Simulation summary

At the PET-OMat-S (machine-learned potential) level, Cs$_{2}$MgZnP$_{2}$ in P-4m2, No. 115 (remark: without LO-TO splitting) shows a highest zone-center phonon frequency of 318 cm-1.
At the PBEsol level, SnMg2F6 in P-62m (remark: without LO-TO splitting) shows a highest zone-center phonon frequency of 455 cm-1.
At the PBEsol level, Sr$_{2}$Ni$_{4}$Mg$_{3}$Zn$_{3}$ in P2/m, No. 10 (remark: without LO-TO splitting) shows a highest zone-center phonon frequency of 358 cm-1.
According to GAM, Mg4STe3 in P3m1 (remark: without LO-TO splitting) has a highest zone-center phonon frequency of 348 cm-1.
At the PET-OMat-S (machine-learned potential) level, YFeNi$_{4}$ in F-43m, No. 216 (remark: without LO-TO splitting) shows a highest zone-center phonon frequency of 336 cm-1.
At the PET-MAD-S 1.6 (machine-learned potential) level, BaCaBi in P4/nmm, No. 129 (remark: without LO-TO splitting) shows a highest zone-center phonon frequency of 186 cm-1.
At the MACE-MPA-0 (machine-learned potential) level, AsBrFe$_{2}$ in R3m, rhombohedral (remark: not the ground state; doubtful: it relaxed to a cell whose proportions differ from the given one's by over 8%; without LO-TO splitting) shows a highest zone-center phonon frequency of 208 cm-1.
At the PBEsol level, ScInPbI$_{6}$ in P312, No. 149 (remark: without LO-TO splitting) shows a highest zone-center phonon frequency of 195 cm-1.
At the PET-OMAD-S (machine-learned potential) level, HfNb$_{4}$ in C2/m, No. 12 (remark: without LO-TO splitting) shows a highest zone-center phonon frequency of 166 cm-1.
According to PET-OMat-S (machine-learned potential), HfPdAu in I4mm, No. 107 (remark: without LO-TO splitting) has a highest zone-center phonon frequency of 165 cm-1.
At the SevenNet-l3i5 (machine-learned potential) level, Au$_{4}$SnSb in P4mm, No. 99 (remark: doubtful: it relaxed to a cell whose proportions differ from the given one's by over 8%; without LO-TO splitting) shows a highest zone-center phonon frequency of 113 cm-1.
At the HSEsol level, YCr$_{2}$AlO$_{6}$ in R3, No. 146 (remark: without LO-TO splitting) shows a highest zone-center phonon frequency of 733 cm-1.
According to PBEsol, WPtGe in Pnma (remark: without LO-TO splitting) has a highest zone-center phonon frequency of 271 cm-1.
At the r2SCAN level, USi3 in Pm-3m (+1.5% biaxial strain in the (001) plane, other dimensions held) (remark: without LO-TO splitting) shows a highest zone-center phonon frequency of 297 cm-1.
At the LDA level, AlInS2 in R3m (remark: without LO-TO splitting) shows a highest zone-center phonon frequency of 404 cm-1.
At the PET-OMAD-S (machine-learned potential) level, LiCdBN2 in I-4m2 (remark: without LO-TO splitting) shows a highest zone-center phonon frequency of 1674 cm-1.
At the rVV10 level, Ta2ReS6 in Cm (remark: without LO-TO splitting) shows a highest zone-center phonon frequency of 383 cm-1.
According to PET-OMat-S (machine-learned potential), ZrNi2Zn3 in P6/mmm (remark: without LO-TO splitting) has a highest zone-center phonon frequency of 332 cm-1.
At the PET-MAD-S 1.6 (machine-learned potential) level, Ba$_{2}$Au$_{4}$CuGe$_{3}$ in P-4m2, No. 115 (remark: without LO-TO splitting) shows a highest zone-center phonon frequency of 172 cm-1.
According to r2SCAN, BaAl4 in I4/mmm (+1.5% biaxial strain in the (001) plane, other dimensions held) (remark: without LO-TO splitting) has a highest zone-center phonon frequency of 317 cm-1.
At the SevenNet-0 (machine-learned potential) level, RuNi$_{3}$Ag$_{3}$Al in R3m, No. 160 (remark: without LO-TO splitting) shows a highest zone-center phonon frequency of 248 cm-1.
According to PET-OMAD-S+D3(BJ) (machine-learned potential), OsO2F4 in P61 (remark: without LO-TO splitting) has a highest zone-center phonon frequency of 1008 cm-1.
According to rVV10, NbWS$_{2}$Se$_{2}$ in P-3m1, No. 164 (remark: without LO-TO splitting) has a highest zone-center phonon frequency of 386 cm-1.
At the EAM (force field) level, Pt$_{4}$Ag$_{3}$ in R3, No. 146 (remark: without LO-TO splitting) shows a highest zone-center phonon frequency of 201 cm-1.
According to LDA, Sr$_{2}$SnI$_{6}$ in R-3m, No. 166 (remark: without LO-TO splitting) has a highest zone-center phonon frequency of 169 cm-1.
At the PET-OMat-S (machine-learned potential) level, Ba5Si in P4/mmm (remark: without LO-TO splitting) shows a highest zone-center phonon frequency of 158 cm-1.
At the PET-OMat-S+D3(BJ) (machine-learned potential) level, C$_{13}$H$_{10}$N$_{4}$S$_{5}$ in C2, No. 5 (P = 0.5 GPa) (remark: without LO-TO splitting) shows a highest zone-center phonon frequency of 3192 cm-1.
According to rVV10, NpO$_{2}$F$_{2}$ in R-3m, No. 166 (ε = +3% along [11-20], all other strain components zero) (remark: without LO-TO splitting) has a highest zone-center phonon frequency of 917 cm-1.
According to MACE-MPA-0 (machine-learned potential), V$_{7}$Pt in I4/mmm, No. 139 (remark: without LO-TO splitting) has a highest zone-center phonon frequency of 272 cm-1.
According to PBEsol, KTlBiH in P3m1, No. 156 (remark: without LO-TO splitting) has a highest zone-center phonon frequency of 1238 cm-1.
According to HSE06, Li3ScAs2 in P-3m1 (remark: without LO-TO splitting) has a highest zone-center phonon frequency of 476 cm-1.
According to PET-OMat-S+D3(BJ) (machine-learned potential), Ca$_{2}$SbI in P3m1, No. 156 (remark: without LO-TO splitting) has a highest zone-center phonon frequency of 218 cm-1.